DFT results

[PBEsol] HfRh2AsP [P-3m1], 2 + 2 superlattice: density of states within about 0.4 eV of the Fermi level = 0.506 states/eV per atom
[HISS] MgZrNi4 [F-43m]: density of states within about 0.4 eV of the Fermi level = 0.403 states/eV per atom
[r2SCAN] Ni6CuAu [P2/c], 2 + 2 superlattice (remark: doubtful: it includes the strain energy of another functional's geometry): formation energy = 0.08 eV/atom
[RPA@r2SCAN] YNiCuZn [R3m]: formation energy = -0.31 eV/atom
[r2SCAN+D3(BJ)] Sc2Se3, ultrathin sheet, two layers, parallel, Se over Sc: theoretical band gap = 1.69 eV
[MS-B86bl] TaTi [P4/nmm], 2 + 2 superlattice: volume = 17.5 Å³/atom
[r2SCAN] Rb2MnBr2Cl2 [I4/mmm], 1 + 1 superlattice (remark: not the ground state): volume = 31.2 Å³/atom
[HSE06] LaTaO4 [P2/c]: theoretical band gap = 5.53 eV
[r2SCAN] Ni2Sn2Al [P-3m1]: formation energy = -0.18 eV/atom
[PBEsol+DMFT] HfTiI5Br [Cm], 1 + 1 superlattice: largest lasting moment of a d shell in the paramagnet = 1.632 μB, largest instantaneous moment of a d shell = 1.971 μB
[PBEsol] Al3Ga3N3P2As [P1], 2 + 2 superlattice: density of states within about 0.4 eV of the Fermi level = 0.044 states/eV per atom
[r2SCAN] AuIn2Sn2Sb [P2/m], 1 + 1 superlattice: density = 7.836 g/cm³, mean distance to the nearest neighbour = 2.926 Å, lattice constant a = 7.966 Å, lattice constant b = 4.513 Å, lattice constant c = 9.606 Å, β of the conventional cell = 105.3 °